First-principles data

At the HSE06 level, the gold interstitial in monoclinic hafnia (space group #14) (charge +2, spin 1/2, about Ci symmetry, nucleus: Hf with 7 O at 2.04 to 2.22 Å, 2.99 Å from the atom with the most spin, mean of 2 alike) (remark: hardly checked against measurements for such a metal; this charge is never the stable one; the isotropic part lacks core polarization) shows an isotropic hyperfine coupling constant of ¹⁷⁷Hf of -5.54 MHz and an axial part (A∥ − A_iso)/2 of the ¹⁷⁷Hf hyperfine tensor of -0.26 MHz.